Formula & Symmetry & System & Method & Remark & Seebeck coefficient at 900 K (doping 1e+18 per cm³) [μV/K] & Seebeck coefficient at 900 K (doping 1e+19 per cm³) [μV/K] & Seebeck coefficient at 900 K (doping 1e+20 per cm³) [μV/K] & Seebeck coefficient at 900 K (doping 1e+21 per cm³) [μV/K] \\
\hline
GaAl2Te3 & C2/m & electrons & r2SCAN+SOC & - & -697 & -499 & -304 & -128 \\
Bi$_4$CaS$_7$ & Cm, monoclinic & holes & r2SCAN+SOC & The undoped crystal's own electrons and holes change the coefficient by 10 μV/K or more up to 10¹⁹ per cm³ at 900 K, and the second set's often at heavier doping and lower temperature too. Those values, of which some even have their sign reversed, hang on the gap, and on giving electrons and holes the same relaxation time. r2SCAN usually makes a gap too narrow. HSE06 gives these bands a gap of 1.00 eV & -33 & 457 & 302 & 131 \\
TbIr3B2 & P6/mmm & electrons & hybrid DFT (HSE06) & - & -14 & -14 & -14 & -15 \\
HgRb$_2$O$_2$ & I4/mmm, tetragonal & holes & r2SCAN+SOC & - & 851 & 653 & 455 & 260 \\